Formula; Space group; Case; Method; 4ph scattering rate Γ_4ph normalised by the total rate for heat-carrying modes at 300 K (BTE with r2SCAN force constants) [%]; r2SCAN BTE mean free path Λ50 at 50% thermal conductivity accumulation at 300 K [nm]
Er₂GaTe; C2/m; temperature: 300; r²SCAN; 6.4; 17.7